Calculated properties

formula & space group & functional & result \\
\hline
Au$_{3}$PdMg$_{4}$ & #166 & r2SCAN & mean Bader charge (Mg) 1.61 e; mean Bader charge (Pd) -1.37 e; mean Bader charge (Au) -1.69 e \\
Cr$_{4}$FeF$_{12}$ & #71 & r²SCAN+U & mean Bader charge (Fe) 1.62 e; mean Bader charge (Cr) 1.88 e; mean Bader charge (F) -0.76 e \\
Na$_{2}$PSeS$_{2}$ & #12 & r2SCAN & mean Bader charge (Na) 0.86 e; mean Bader charge (P) 1.06 e; mean Bader charge (Se) -0.71 e; mean Bader charge (S) -1.04 e \\
Ta2VSe6 & C2/m & r²SCAN+rVV10 & mean Bader charge (Ta) 1.86 e; mean Bader charge (V) 1.29 e; mean Bader charge (Se) -0.83 e \\
In$_{4}$Ag$_{2}$PtBa & #166 & r2SCAN & mean Bader charge (Ba) 1.25 e; mean Bader charge (Pt) -1.17 e; mean Bader charge (Ag) -0.46 e; mean Bader charge (In) 0.21 e \\
VNbAu$_{2}$S$_{4}$ & #187 & r2SCAN & mean Bader charge (Au) 0.17 e; mean Bader charge (Nb) 1.52 e; mean Bader charge (V) 1.45 e; mean Bader charge (S) -0.83 e \\
Ni$_{15}$ZrSb$_{4}$ & #123 & r2SCAN & mean Bader charge (Zr) 1.58 e; mean Bader charge (Ni) -0.18 e; mean Bader charge (Sb) 0.29 e \\
AgPdLa$_{3}$ & #2 & r2SCAN & mean Bader charge (La) 1.02 e; mean Bader charge (Pd) -1.67 e; mean Bader charge (Ag) -1.39 e \\
TlNaRb$_{2}$As$_{2}$ & #72 & r²SCAN+rVV10 & mean Bader charge (Rb) 0.73 e; mean Bader charge (Na) 0.80 e; mean Bader charge (Tl) 0.25 e; mean Bader charge (As) -1.26 e \\
AuCaSr$_{3}$ & #8 & r2SCAN & mean Bader charge (Sr) 0.65 e; mean Bader charge (Ca) 0.51 e; mean Bader charge (Au) -2.46 e \\
SnAl$_{3}$Pt$_{4}$Y$_{2}$ & #115 & r2SCAN & mean Bader charge (Y) 1.83 e; mean Bader charge (Pt) -2.38 e; mean Bader charge (Al) 1.86 e; mean Bader charge (Sn) 0.28 e \\
InSr & #43 & r2SCAN & mean Bader charge (Sr) 1.28 e; mean Bader charge (In) -1.28 e \\
Al$_{3}$GaCa$_{2}$ & #166 & r2SCAN & mean Bader charge (Ca) 1.27 e; mean Bader charge (Ga) -1.34 e; mean Bader charge (Al) -0.40 e \\
Mg16GaAl12 & I-43m & r2SCAN & mean Bader charge (Mg) 1.36 e; mean Bader charge (Ga) -0.43 e; mean Bader charge (Al) -1.78 e \\
rhombohedral KLiGa₂H₈ & R3̄ & r2SCAN & mean Bader charge (K) 0.86 e; mean Bader charge (Li) 0.90 e; mean Bader charge (Ga) 1.08 e; mean Bader charge (H) -0.49 e \\
U$_{2}$CuBa$_{3}$S$_{9}$ & #8 & r²SCAN+rVV10 & mean Bader charge (Ba) 1.56 e; mean Bader charge (Cu) 0.81 e; mean Bader charge (U) 2.09 e; mean Bader charge (S) -1.08 e \\
LiTlBiCl5 & C2/c & r²SCAN+rVV10 & mean Bader charge (Li) 0.90 e; mean Bader charge (Tl) 0.78 e; mean Bader charge (Bi) 1.78 e; mean Bader charge (Cl) -0.69 e \\
Al$_{3}$Fe$_{2}$Si & #227 & r2SCAN & mean Bader charge (Fe) -2.22 e; mean Bader charge (Al) 1.71 e; mean Bader charge (Si) -0.70 e \\
KPb$_{2}$C$_{2}$O$_{6}$F & #194 & r²SCAN+rVV10 & mean Bader charge (K) 0.88 e; mean Bader charge (Pb) 1.51 e; mean Bader charge (C) 2.33 e; mean Bader charge (O) -1.30 e; mean Bader charge (F) -0.79 e \\
AlPSe$_{2}$S$_{2}$ & #1 & r²SCAN+rVV10 & mean Bader charge (Al) 2.26 e; mean Bader charge (P) 1.01 e; mean Bader charge (Se) -0.67 e; mean Bader charge (S) -0.96 e \\
Ag$_{3}$B$_{5}$O$_{9}$ & #19 & r2SCAN & mean Bader charge (Ag) 0.67 e; mean Bader charge (B) 2.44 e; mean Bader charge (O) -1.58 e \\
NaYSn2Br8 & P2/m & r²SCAN+rVV10 & mean Bader charge (Na) 0.88 e; mean Bader charge (Y) 2.09 e; mean Bader charge (Sn) 1.23 e; mean Bader charge (Br) -0.68 e \\
FeNiRhZn & F-43m & r2SCAN & mean Bader charge (Fe) 0.60 e; mean Bader charge (Ni) -0.17 e; mean Bader charge (Rh) -0.75 e; mean Bader charge (Zn) 0.31 e \\
GaBiF$_{6}$ & #148 & r2SCAN & mean Bader charge (Bi) 2.33 e; mean Bader charge (Ga) 2.22 e; mean Bader charge (F) -0.76 e \\
MgPb$_{2}$O$_{2}$Cl$_{2}$ & #12 & r²SCAN+rVV10 & mean Bader charge (Pb) 1.31 e; mean Bader charge (Mg) 1.74 e; mean Bader charge (O) -1.34 e; mean Bader charge (Cl) -0.84 e \\
AcRb$_{2}$SbTe$_{4}$ & #10 & r²SCAN+rVV10 & mean Bader charge (Rb) 0.78 e; mean Bader charge (Ac) 1.90 e; mean Bader charge (Sb) 0.75 e; mean Bader charge (Te) -1.05 e \\
LaCaTe$_{2}$ & #194 & r²SCAN+rVV10 & mean Bader charge (Ca) 1.45 e; mean Bader charge (La) 1.38 e; mean Bader charge (Te) -1.42 e \\
TiZrCSe & #164 & r2SCAN & mean Bader charge (Zr) 1.77 e; mean Bader charge (Ti) 1.60 e; mean Bader charge (C) -2.13 e; mean Bader charge (Se) -1.24 e \\
C$_{24}$H$_{32}$Cl$_{2}$N$_{8}$O$_{2}$Pt & #2 & r²SCAN+rVV10 & mean Bader charge (N) -0.84 e; mean Bader charge (H) 0.13 e; mean Bader charge (Pt) 0.70 e; mean Bader charge (C) 0.20 e; mean Bader charge (O) -0.83 e; mean Bader charge (Cl) -0.55 e \\
CaLa8Rh4 & C2/m & r2SCAN & mean Bader charge (Ca) 0.16 e; mean Bader charge (La) 0.95 e; mean Bader charge (Rh) -1.94 e \\
Zn$_{16}$IrLa$_{2}$ & #160 & r2SCAN & mean Bader charge (La) 1.42 e; mean Bader charge (Ir) -1.17 e; mean Bader charge (Zn) -0.10 e \\
MgHfPt2 & Fm-3m & r2SCAN & mean Bader charge (Mg) 1.62 e; mean Bader charge (Hf) 1.90 e; mean Bader charge (Pt) -1.76 e \\